Computed values

When the (10-10) surface of PdXe35 (space group P-6m2) is calculated with r²SCAN+rVV10, the specific surface energy is 0.1 J/m^2.
We ran r²SCAN+rVV10 on KY<sub>2</sub>ThSb<sub>2</sub>Te<sub>2</sub> (space group R-3m) and found that its γ (most stable face and termination) is 0.53 J/m^2 and its WF of the most easily formed facet in its most stable termination is 1.13 eV.
When Ir<sub>4</sub>Zn<sub>2</sub>Al<sub>3</sub> intermetallic (space group I4/mmm) is calculated with r2SCAN, the ρ is 13.49 g/cc, the E<sub>compound</sub> − E<sub>competing</sub> phases is 11 meV atom⁻¹, the cohesive energy per atom is 5.48 eV per atom and the D(E<sub>F</sub>) is 0.11 per eV per atom.
When Cu7O8 (space group P-1) is calculated with a learned potential, on a structure that the potential relaxed and DFT didn't, the volume of the MLFF-optimized structure without DFT optimization is 10.04 A^3/atom, the MLIP formation energy (MLIP-relaxed structure, no DFT relaxation) is -0.623 eV per atom and the energy relative to competing phases from a machine-learning potential, on a geometry optimized with the potential but not with DFT is 94 meV atom⁻¹.
We ran r2SCAN on V<sub>N</sub>[0] in Hf<sub>17</sub>TiO<sub>19</sub>N<sub>11</sub> (space group Cm) (N-rich regime) and found that its formation energy is 4.7 eV.
We ran HSE06 on ZnGa<sub>4</sub>SnSi<sub>3</sub>O<sub>15</sub> (space group P2<sub>1</sub>/m) and found that its calculated SOC-corrected band gap is 4.15 eV, its ρ is 4.39 g/cc and its E<sub>compound</sub> − E<sub>competing</sub> phases is 67 meV atom⁻¹.
When Mg15TiV4O20 (space group P-1) is calculated with r²SCAN+U, the average volume per atom is 10 A^3/atom.
When the magnesium niobium oxide MgNb<sub>2</sub>O<sub>5</sub> (space group Cmcm) is calculated with r2SCAN, the compression modulus is 165 GPa.
When the sodium barium thorium fluoride Na<sub>3</sub>Ba<sub>2</sub>Th<sub>3</sub>F<sub>18</sub> (space group Cm) is calculated with DD-r²SCANH with spin-orbit coupling, the calculated energy gap is 3.7 eV.
When Sc5Pt2In4 (space group Pbam) is calculated with r2SCAN (remark: the magnetic order is undecided), the net magnetic moment μ is 0.0 Bohr magnetons per atom.
When Sn<sub>2</sub>GeO<sub>6</sub> (space group P4<sub>2</sub>/mnm) is calculated with HSE06, the ΔH<sub>f</sub> is -1.7 eV per atom.
When the barium vanadium oxide Ba<sub>3</sub>VO<sub>5</sub> (space group P4/mmm) is calculated with r2SCAN, the shear modulus of elasticity is 49 GPa and the Young's modulus is 127 GPa.
We ran r²SCAN, without spin-orbit coupling, over all directions on magnesium acetylide (space group P4<sub>2</sub>/mnm) and found that its CBM effective mass is 0.44 m_0.
We ran r2SCAN on NaMg<sub>2</sub>Hf<sub>2</sub>Ta<sub>11</sub> intermetallic (space group P4/mmm) and found that its ΔH<sub>f</sub> is 0.1 eV per atom.
When SmPt4B (space group P6/mmm) is calculated with r2SCAN, the ρ is 15.98 g/cc, the E<sub>compound</sub> − E<sub>competing</sub> phases is 18 meV atom⁻¹ and the D(E<sub>F</sub>) is 0.29 per eV per atom.
When RbHf5N6 (space group R-3m) is calculated with r2SCAN, the shear modulus of elasticity is 119 GPa and the Young's modulus is 295 GPa.
We ran r²SCAN+rVV10 on the (051) surface of Rb6PtTe2 (space group Immm) and found that its specific surface energy is 0.2 J/m^2.
When the lithium iron vanadium oxide LiFeVO<sub>4</sub> (space group P4<sub>3</sub>22) is calculated with r²SCAN+U, the ρ is 4.19 g/cc and the E<sub>compound</sub> − E<sub>competing</sub> phases is 43 meV atom⁻¹.
We ran RPA, on RPBE's structures on the (01-12) surface of MoTeO<sub>6</sub> (space group R-3) (sites: 1) (remark: relaxed again to a volume 9% larger than its try's) and found that its RPA adsorption energy of H<sub>2</sub>O is -0.80 eV.
When the lead zirconium oxide PbZrO<sub>4</sub> (space group I4<sub>1</sub>/a) is calculated with r2SCAN, the compression modulus is 172 GPa.
We ran r2SCAN on MoCoGeAs (space group P2<sub>1</sub>/m) and found that its shear modulus of elasticity is 86 GPa and its Young's modulus is 222 GPa.
We ran r²SCAN+rVV10 on the strontium iridium oxide Sr<sub>2</sub>Ir<sub>3</sub>O<sub>8</sub> (space group P4<sub>1</sub>32) and found that its average volume per atom is 14 A^3/atom.
When He<sub>i</sub> in lanthanum hafnium nitride La<sub>2</sub>Hf<sub>3</sub>N<sub>6</sub> (space group C2/m) is calculated with r2SCAN, the He binding energy (one added atom) is -0.37 eV, the relaxation volume of one He interstitial is 1.1 Å^3 and the Δμ<sub>tot</sub> of the cell upon incorporation of a single He atom is 0.00 Bohr magnetons.
We ran r²SCAN+rVV10 on Li<sub>3</sub>SbSe<sub>4</sub> (space group Pna2<sub>1</sub>) and found that its ρ is 3.87 g/cc and its cohesive energy per atom is 3.16 eV per atom.
When chalcopyrite copper aluminum sulfide is calculated with derived from a search for surface states (r²SCAN) (remark: may differ on a face or cut of like energy), the fraction of the bulk semilocal band gap retained at the surface is 96 %.
When the (001) surface of NiScGa<sub>15</sub>Sn<sub>7</sub>O<sub>40</sub> (space group Pm) (spin-restricted) is calculated with r2SCAN (remark: may be polar), the specific surface energy is 1.1 J/m^2.
We ran r2SCAN on the scandium niobium fluoride Sc<sub>2</sub>Nb<sub>2</sub>F<sub>13</sub> (space group P1) and found that its ΔH<sub>f</sub> is -3.6 eV per atom.
We ran r²SCAN+rVV10 on CsZr4N5 (space group R-3m) and found that its net magnetic moment μ is 0.0 Bohr magnetons per atom.
When the (001) surface of K<sub>4</sub>Ba<sub>8</sub>SbAs<sub>3</sub>O<sub>4</sub> (space group P1) is calculated with HSE06, as a correction to r²SCAN+rVV10, the ionization energy of the lowest-energy surface (HSE06) is 2.14 eV and the HSE06 electron affinity is 0.29 eV.
When the (10-1) surface of neodymium thorium ruthenium oxide Nd<sub>7</sub>ThRu<sub>8</sub>O<sub>24</sub> (space group Pm) is calculated with r2SCAN, the specific surface energy is 1.4 J/m^2.
We ran r2SCAN on PdPtB (space group P212121) and found that its average volume per atom is 13 A^3/atom.
We ran r2SCAN on the sodium strontium iron arsenide NaSr<sub>3</sub>Fe<sub>8</sub>As<sub>8</sub> (space group C2/m) and found that its compression modulus is 57 GPa.